DFT results

KNa2NbS4 (P-421c) / r2SCAN+rVV10, without spin-orbit coupling, averaged at 300 K, over all directions / average hole effective mass: 2.32 m₀